Computed values

According to r²SCAN, Zn solute at the (11-21)[1-100] STGB in hcp Ru (boundary loaded with 1.19 solute atoms per nm²) (remark: this method missed its lab check) has a segregation energy from its most stable site in bulk Ru (negative if bound) (most stable site) of -0.61 eV.